First-principles data

Crystal	Symmetry	Method	Result
CeZnPb	P6$_{3}$/mmc, #194	GGA-PBEsol	density 9.572 g/cm³; mean distance to the nearest neighbour 2.954 Å; lattice constant a 4.814 Å; lattice constant c 7.134 Å; mean distance from the Pb site to its 3 nearest neighbours 2.779 Å
TaIrCoCu	F-43m, #216	GGA-PBEsol	density 15.36 g/cm³; mean distance to the nearest neighbour 2.591 Å; lattice constant a 5.984 Å; mean distance from the Ta site to its 8 nearest neighbours 2.591 Å
BaPb	P-1	r²SCAN	density 7.463 g/cm³; mean distance to the nearest neighbour 3.404 Å; lattice constant a 6.389 Å; lattice constant b 7.383 Å; lattice constant c 7.387 Å; mean distance from the Pb site to its 2 nearest neighbours 3.268 Å
Mg$_{2}$Sb$_{2}$O$_{7}$	P-1, #2	GGA-PBEsol	density 4.942 g/cm³; mean distance to the nearest neighbour 1.959 Å; lattice constant a 5.219 Å; lattice constant b 5.406 Å; lattice constant c 10.19 Å; mean distance from the Sb site to its 4 nearest neighbours 1.975 Å
BaAg$_{2}$SiS$_{3}$Se	Cmc2$_{1}$, #36	HSE06	density 4.800 g/cm³; mean distance to the nearest neighbour 2.404 Å; lattice constant a 9.626 Å; lattice constant b 9.748 Å; lattice constant c 8.204 Å
W$_{2}$Se$_{3}$Te	R3m, #160	rVV10	density 8.963 g/cm³; mean distance to the nearest neighbour 2.610 Å; lattice constant a 3.414 Å; lattice constant c 40.31 Å; mean distance from the W site to its 6 nearest neighbours 2.625 Å
C$_{6}$H$_{23}$N$_{3}$NiO$_{7}$Se	P-1, #2	rVV10	density 1.856 g/cm³; mean distance to the nearest neighbour 1.159 Å; lattice constant a 7.371 Å; lattice constant b 8.448 Å; lattice constant c 12.10 Å; mean distance from the Se site to its 4 nearest neighbours 1.689 Å
Bi2Si3S9	P63/m	HSE06+D3	density 3.588 g/cm³; mean distance to the nearest neighbour 2.180 Å; lattice constant a 8.431 Å; lattice constant c 11.89 Å; mean distance from the S site to its first shell of neighbours 2.117 Å